Simulation summary

Calculations on LiZn(CO₃)(OH) (No. 31) with DFT (r2SCAN) yield a maximum polar-mode LO frequency ωLO of 3512 cm-1.